Calculated properties

optB88-vdW//rev-vdW-DF2 predicts that cleavage of Si2H6* to 2 SiH3* on Si-terminated NiSi2(111) at 5.2 CH2CHCH2 nm⁻² precoverage (1.15 nm² cell) (remark: the same calculation in rev-vdW-DF2 missed its lab check on clean surfaces' barriers; the surface itself rearranges; the layer has a lower arrangement that the search missed; counts from the reactant's rearranged layer; the search may have missed a lower arrangement of the layer; no saddle, and the path may rise further) has a maximum energy along the proposed path relative to the separately adsorbed products of 2.67 eV.